DFT results

tetragonal Hf$_{2}$GeSiO$_{8}$ [I$\bar{4}$, #82], Ta dopant on a Hf site ($\mathrm{Ta_{Hf}}$) (site 2 of 2), 1 in 4 by revPBE → net spin magnetization integrated over the cell 1 μ_B, maximum site-projected spin moment 0.713 μ_B
rhombohedral InGaS$_{3}$ [R32, #155], Zn dopant on a Ga site ($\mathrm{Zn_{Ga}}$), 1 in 6 by LDA (remark: doubtful) → net spin magnetization integrated over the cell 0.000 μ_B, maximum site-projected spin moment 0.000 μ_B
trigonal Mo$_{4}$S$_{2}$AsTe$_{5}$ [P3m1, #156], far pair by r2SCAN+rVV10 (remark: doubtful: the moment doesn't fit the electron count, so bands are partly filled on this k-mesh) → net spin magnetization integrated over the cell 1.062 μ_B, maximum site-projected spin moment 0.160 μ_B
hexagonal lanthanum chloride, neutral vacancy on the Cl sublattice ($\mathrm{V_{Cl}}$), 24-atom cell by GGA-PBE → net spin magnetization integrated over the cell 0.994 μ_B, maximum site-projected spin moment 0.158 μ_B
Cd3ZnS2Se2 [P1], neutral Cd vacancy (next to 2 S and 2 Se), 32-atom cell by GGA-PBE (remark: doubtful: the moment doesn't fit the electron count, so bands are partly filled on this k-mesh) → net spin magnetization integrated over the cell 0.939 μ_B, maximum site-projected spin moment 0.144 μ_B
spinel CdGa2O4 [Fd-3m], neutral Cd vacancy, 28-atom cell by r²SCAN → net spin magnetization integrated over the cell 1.999 μ_B, maximum site-projected spin moment 0.430 μ_B
vacancy-ordered double perovskite Rb2SnBr6 [Fm-3m], neutral Br interstitial, 36-atom cell by GGA-PBE (remark: doubtful: the cell's symmetry or starting geometry may have kept it from a lower structure) → net spin magnetization integrated over the cell 1 μ_B, maximum site-projected spin moment 0.293 μ_B
In4As3Sb [R3m], Cd substituting for In (site 1 of 4), 6.25% Cd by GGA-PBEsol (remark: doubtful: the moment doesn't fit the electron count, so bands are partly filled on this k-mesh) → net spin magnetization integrated over the cell 0.630 μ_B, maximum site-projected spin moment 0.066 μ_B
rhombohedral In$_{2}$Ga$_{2}$PAs$_{3}$ [R3m, #160], Ge dopant on an As site ($\mathrm{Ge_{As}}$) (next to 1 Ga and 3 In), 16.7% Ge by HSE (remark: doubtful) → net spin magnetization integrated over the cell 0.000 μ_B, maximum site-projected spin moment 0.000 μ_B
monoclinic ordered Mg$_{0.5}$Zn$_{0.5}$Cl$_{2}$ [C2/m, #12], Bi dopant on a Mg site ($\mathrm{Bi_{Mg}}$), under +1.6% of biaxial strain in the (100) plane ({0001} on the underlying hexagonal axes), 1 in 6 by optB88-vdW → net spin magnetization integrated over the cell 1 μ_B, maximum site-projected spin moment 0.431 μ_B
tetragonal potassium tetrachloropalladate(II) (K$_{2}$PdCl$_{4}$) [P4/mmm, #123], Ba dopant on a K site ($\mathrm{Ba_{K}}$), under +0.75% of biaxial strain in the (001) plane, 1 in 8 by LDA (remark: doubtful) → net spin magnetization integrated over the cell 0.434 μ_B, maximum site-projected spin moment 0.056 μ_B
orthorhombic ordered Ta$_{1.5}$Nb$_{0.5}$O$_{5}$ [Amm2, #38], neutral vacancy on the Ta sublattice ($\mathrm{V_{Ta}}$) (site 1 of 3), 28-atom cell by RPBE → net spin magnetization integrated over the cell 5 μ_B, maximum site-projected spin moment 0.957 μ_B
tetragonal GaAl$_{6}$BP$_{8}$ [P$\bar{4}$2m, #111], neutral vacancy on the P sublattice ($\mathrm{V_{P}}$) (next to 3 Al and 1 Ga), 32-atom cell by GGA-PBE (remark: doubtful) → net spin magnetization integrated over the cell 0.465 μ_B, maximum site-projected spin moment 0.089 μ_B
triclinic ordered Si$_{2.25}$Ge$_{0.75}$N$_{4}$ [P1, #1], neutral vacancy on the N sublattice ($\mathrm{V_{N}}$) (site 7 of 16), 28-atom cell by revTPSS → net spin magnetization integrated over the cell 1 μ_B, maximum site-projected spin moment 0.244 μ_B
Mg2ZnO3 [P-3m1], N substituting for O (next to 1 Mg and 4 Zn), 4.17% N by GGA-PBEsol → net spin magnetization integrated over the cell 1 μ_B, maximum site-projected spin moment 0.386 μ_B
W3MoSe8 [P-6m2], Fe substituting for W (site 2 of 2), 1 in 9 by rev-vdW-DF2 → net spin magnetization integrated over the cell 1.999 μ_B, maximum site-projected spin moment 1.389 μ_B
triclinic InGa$_{5}$P$_{6}$ [P1, #1], neutral vacancy on the P sublattice ($\mathrm{V_{P}}$) (site 3 of 6), 24-atom cell by rSCAN (remark: doubtful) → net spin magnetization integrated over the cell 0.444 μ_B, maximum site-projected spin moment 0.062 μ_B
Cd3SSe2 [Cm], neutral Cd vacancy (site 4 of 6), 36-atom cell by vdW-DF (remark: doubtful: the moment doesn't fit the electron count, so bands are partly filled on this k-mesh) → net spin magnetization integrated over the cell 1.007 μ_B, maximum site-projected spin moment 0.209 μ_B
orthorhombic Hf$_{3}$Ge$_{3}$N$_{8}$ [Imm2, #44], C dopant on a N site ($\mathrm{C_{N}}$) (next to 2 Ge and 2 Hf), 1 in 16 by r²SCAN → net spin magnetization integrated over the cell 1 μ_B, maximum site-projected spin moment 0.391 μ_B
MgScAlO4 [R3m], Cd substituting for Al, 1 in 4 by r²SCAN → net spin magnetization integrated over the cell 1 μ_B, maximum site-projected spin moment 0.267 μ_B
ZnF2 [Pbcn], Cu substituting for Zn, 25% Cu by vdW-DF-C09 → net spin magnetization integrated over the cell 1 μ_B, maximum site-projected spin moment 0.702 μ_B
rhombohedral ordered Ga$_{0.5}$Al$_{1.5}$O$_{3}$ [R3, #146], Zn dopant on an Al site ($\mathrm{Zn_{Al}}$) (site 1 of 3), 1 in 12 by GGA-PBEsol → net spin magnetization integrated over the cell 0.999 μ_B, maximum site-projected spin moment 0.117 μ_B
tetragonal manganese ferrite (MnFe$_{2}$O$_{4}$) [I4$_{1}$/amd, #141], Sn dopant on a Fe site ($\mathrm{Sn_{Fe}}$), 1 in 8 by GGA-PBE (remark: doubtful) → net spin magnetization integrated over the cell 9.996 μ_B
In3GaSe2S2 [P3m1], Zn substituting for In (site 1 of 3), under -3% of biaxial strain in the (0001) plane, 1 in 12 by PBE+D4 (remark: doubtful) → net spin magnetization integrated over the cell 0.201 μ_B, maximum site-projected spin moment 0.019 μ_B
Tl2Ga2SSe3 [P3m1], P substituting for Se (site 2 of 3), 16.7% P by HSEsol (remark: doubtful) → net spin magnetization integrated over the cell 0.125 μ_B, maximum site-projected spin moment 0.042 μ_B
wurtzite aluminum nitride, Pb dopant on an Al site ($\mathrm{Pb_{Al}}$), under +1% of biaxial strain in the (0001) plane, 4.17% Pb by GGA-PBEsol → net spin magnetization integrated over the cell 0.998 μ_B, maximum site-projected spin moment 0.158 μ_B
ZrSiC2 [P63mc], neutral C vacancy (4-fold site), 32-atom cell by GGA-PBE (remark: doubtful: the moment doesn't fit the electron count, so bands are partly filled on this k-mesh) → net spin magnetization integrated over the cell 0.562 μ_B, maximum site-projected spin moment 0.077 μ_B
trigonal CdZn$_{2}$Se$_{3}$ [P3m1, #156], neutral vacancy on the Cd sublattice ($\mathrm{V_{Cd}}$), 24-atom cell by PBE+D4+U (remark: doubtful: the moment doesn't fit the electron count, so bands are partly filled on this k-mesh) → net spin magnetization integrated over the cell 0.774 μ_B, maximum site-projected spin moment 0.108 μ_B
trigonal Hf$_{2}$ZrS$_{2}$Se$_{4}$ [P3m1, #156], As dopant on a Se site ($\mathrm{As_{Se}}$) (site 3 of 4), 1 in 16 by GGA-PBE (remark: doubtful: the moment doesn't fit the electron count, so bands are partly filled on this k-mesh) → net spin magnetization integrated over the cell 0.622 μ_B, maximum site-projected spin moment 0.209 μ_B
monoclinic hafnium germanate (HfGeO$_{4}$) [C2/c, #15], Sb dopant on a Hf site ($\mathrm{Sb_{Hf}}$), 1 in 4 by B3LYP (remark: doubtful) → net spin magnetization integrated over the cell 0.500 μ_B, maximum site-projected spin moment 0.145 μ_B
orthorhombic indium(I) tetrafluoroborate (InBF$_{4}$) [Pnma, #62], neutral vacancy on the F sublattice ($\mathrm{V_{F}}$) (site 1 of 3), 24-atom cell by GGA-PBE → net spin magnetization integrated over the cell 1 μ_B, maximum site-projected spin moment 0.099 μ_B
alpha-cesium chloride, O dopant on a Cl site ($\mathrm{O_{Cl}}$), 1 in 16 by GGA-PBE → net spin magnetization integrated over the cell 1 μ_B